Within ωB97M-V//ωB97X-D3(BJ), the gas-phase dissociation SiCpMe⁻ (rearranged) → SiMe⁻ + Cp (remark: not checked against measurements) is found to have a fragmentation energy at 0 K of 2.55 eV.
Within ωB97M-V//ωB97X-D3(BJ), the dissociation of MoBr2(CO)3⁻ into MoBr(CO)3⁻ and Br in the gas phase (remark: not checked against measurements) is found to have a fragmentation energy at 0 K of 2.43 eV.
the dissociation of RhCl2⁻ into RhCl⁻ and Cl in the gas phase was studied in ωB97M-V//ωB97X-D3(BJ) (remark: not checked against measurements; spin-contaminated), where its fragmentation energy at 0 K equals 4.93 eV.
Within ωB97M-V//ωB97X-D3(BJ), HfBr⁺ → Br⁺ + Hf (gas phase) (remark: not checked against measurements; includes a large, rough spin-orbit shift; spin-contaminated; an atom's spin-orbit lowering may be too small) is found to have a fragmentation energy at 0 K of 9.05 eV.
Within ωB97M-V//ωB97X-D3(BJ), the gas-phase dissociation Al(C5Me5)Me⁺ → Al(C5Me5)⁺ + CH3 (remark: not checked against measurements) is found to have a fragmentation energy at 0 K of 3.65 eV.
Within ωB97M-V//ωB97X-D3(BJ), the gas-phase dissociation SnH3(NHMe)⁻ → SnH2(NHMe)⁻ + H (remark: not checked against measurements; the ion is at best metastable) is found to have a fragmentation energy at 0 K of 0.91 eV.
the gas-phase dissociation AlH(nPr)⁺ → Al(nPr)⁺ + H was studied in ωB97M-V//ωB97X-D3(BJ) (remark: not checked against measurements), where its fragmentation energy at 0 K equals 3.11 eV.
gas-phase elimination of the CF3⁻ anion from V(CF3)Cl3⁻ to leave VCl3 was studied in ωB97M-V//ωB97X-D3(BJ) (remark: not checked against measurements), where its fragmentation energy at 0 K equals 3.97 eV.
Within ωB97M-V//ωB97X-D3(BJ), the gas-phase dissociation MnCp2⁺ → MnCp + Cp⁺ (remark: not checked against measurements; far from the other functionals) is found to have a fragmentation energy at 0 K of 5.09 eV.
the gas-phase dissociation SnCpMe3⁺ → SnMe3 + Cp⁺ was studied in ωB97M-V//ωB97X-D3(BJ) (remark: not checked against measurements), where its fragmentation energy at 0 K equals 3.32 eV.
the breakup of the free negative ion POCl2⁻ into POCl and Cl⁻ fragments was studied in ωB97M-V//ωB97X-D3(BJ) (remark: not checked against measurements), where its fragmentation energy at 0 K equals 1.69 eV.
the gas-phase dissociation AlMe2(SMe)⁺ → AlMe(SMe)⁺ + CH3 was studied in ωB97M-V//ωB97X-D3(BJ) (remark: not checked against measurements), where its fragmentation energy at 0 K equals 1.40 eV.
the dissociation of MoHCl2⁻ into MoCl2⁻ and H in the gas phase was studied in ωB97M-V//ωB97X-D3(BJ) (remark: not checked against measurements), where its fragmentation energy at 0 K equals 2.57 eV.
Within ωB97M-V//ωB97X-D3(BJ), the gas-phase dissociation Ir(Me-amd)(cod)⁻ → Ir(Me-amd)⁻ (rearranged) + cod (Me-amd: N,N'-dimethylacetamidinato, cod: 1,5-cyclooctadiene) (remark: not checked against measurements; includes a large, rough spin-orbit shift; more diffuse functions might bind the anion more; the ion is at best metastable; a dipole-bound anion wouldn't show in this basis) is found to have a fragmentation energy at 0 K of 3.64 eV.
the gas-phase dissociation Ta(OMe)5⁻ → Ta(OMe)4 + OCH3⁻ was studied in ωB97M-V//ωB97X-D3(BJ) (remark: not checked against measurements; the ion is at best metastable), where its fragmentation energy at 0 K equals 2.77 eV.
the gas-phase dissociation GeH3(SMe)⁻ → GeH2(SMe) + H⁻ was studied in ωB97M-V//ωB97X-D3(BJ) (remark: not checked against measurements; the ion is at best metastable), where its fragmentation energy at 0 K equals 2.35 eV.